First-principles data

Q: What does HSE06//r2SCAN+rVV10 give for β-Si3N4(0001) with 6.0 F and 6.0 NH per nm², after adsorbing 2.7 HF per nm² (1.50 nm² cell) (remark: a rebuilt layer, which a real surface needn't reach)?
A: The highest occupied level of the slab's upper half (relative to vacuum) is -6.89 eV and the lowest unoccupied level of the slab's upper half (relative to vacuum) is -1.16 eV.

Q: What does LAK on r2SCAN geometries give for an O atom (bonded to 1 In, 1 Ga and 1 Zn; 3.38 Å from the defect) at an O vacancy (charge 0; the missing O was bonded to 2 In, 1 Ga and 1 Zn; nearest metals Ga at 1.5 Å, Zn at 2.2 Å, In at 2.3 Å, In at 2.8 Å and Ga at 3.3 Å) in amorphous phase of InGaZnO4 (270 K/ps quench) (remark: such values missed their lab check; a learned potential made the glass)?
A: The quadrupole coupling C_Q of ¹⁷O is 4.83 MHz.

Task: estimate the RPBE-D3//r2SCAN+rVV10 result for N2 adsorbed on dehydrated a-SiO2 with strained, exposed Si sites and a free OH density of 1.4 nm⁻² (coverage 0.69 per nm², intact) (remark: the same calculation in r2SCAN+rVV10 missed its lab check; one small patch, and a learned potential made the glass; the surface is metastable, as it has a lower form).
Answer: adsorption energy (negative if bound) -0.20 eV

Task: estimate the rev-vdW-DF2 result for SiBrCl3(ads) on Mo3Si(110) with Si termination (remark: an adsorbed state has a lower form, perhaps behind a barrier).
Answer: shortest bond from adsorbate Br to surface Mo 2.97 Å, Cl-Si bond length within the adsorbate 2.04 Å and Si-Br bond length within the adsorbate 2.25 Å

Task: estimate the PBE0-D3(BJ)//ωB97X-D3(BJ) result for the reaction CHF2I(g) + e⁻ → CHFI(g) + F⁻(g) (remark: not checked against measurements).
Answer: thermochemical threshold energy at 0 K 1.62 eV

Task: estimate the ωB97M-V/C-PCM//B3LYP-D4 with no outer waters result for the aqueous-phase ligand substitution [Cu(H2O)6]²⁺ + C2H6O7P2²⁻ → [Cu(C2H6O7P2)(H2O)3] + 3 H2O (ligand, in any protonation state: 1-hydroxyethane-1,1-diphosphonate) (remark: the same calculation in ωB97M-V/SMD missed its lab check).
Answer: log10 of the binding constant at 25 °C 24.0

Q: What does HSE06 on r2SCAN geometries give for an extra ruthenium atom in amorphous SiOₓ where x = 1.5 (charge -1, Fermi level at mid-gap, mean over cells' lowest sites) (remark: not checked against measurements; the glass is a bond-switching model)?
A: The solution energy (against a free Ru atom) is -3.08 eV.

Q: What does PBEsol on r2SCAN geometries give for an additional calcium atom in the amorphous InGaZnO4 matrix (charge +2, Fermi level at mid-gap, mean over cells' lowest sites) (remark: not checked against measurements; a learned potential made the glass)?
A: The solution energy (against bulk Ca) is -6.04 eV and the solution energy (against a free Ca atom) is -8.14 eV.